First-principles data

## Fe-Co-Ni compound Fe5Co2Ni in F222, no. 22
GGA-PBEsol results
formation energy: 0.08 eV/atom

## Ta-Sn-Rh compound Ta12SnRh3 in Fm-3, no. 202
GGA-PBEsol results
volume: 17.1 Å³/atom

## W2Ti2S3Te5 in P3m1, no. 156
r2SCAN+rVV10 results
volume: 23.3 Å³/atom

## CaVMnP2 in I-4m2
r²SCAN results
remark: doubtful
lowest optical phonon at the zone centre (negative if imaginary): 118.4 cm⁻¹